{"compound": "hydroxylated α-cristobalite SiO2(101) (single silanols, 4.9 OH/nm²)", "system": "band of the O-H stretch of hydrogen-bonded OH bonded to Si (one mode per cell) at the reacting site after the step O-SiMe3* + MgCp2 → O-Mg(C5H5)* + Si(C5H5)Me3 (earlier: SiMe3(NMe2) binds at O-H and loses NMe2 as HNMe2), cell area 1.6 nm²", "method": "rev-vdW-DF2", "remark": "the product may have lower forms", "mean length of the stretching bonds [Å]": 0.989}
{"compound": "free-standing ZrO2 slab (parent phase: tetragonal P42/nmc, orientation: (100), cation layers: 8)", "system": "orientation given for a 3.6 × 3.6 × 5.2 Å bulk cell, each surface carrying 1 adsorbed NH3 per 37 Å²", "method": "r2SCAN+rVV10", "remark": "not checked against measurements; it may have no barrier to the lower form; sensitive to the arrangement of H; only metastable; the k-mesh can miss a band edge", "ionisation energy (mean of both faces) [eV]": 5.67, "electron affinity (mean of both faces) [eV]": 1.76, "computed band gap (counting any surface states) [eV]": 3.92}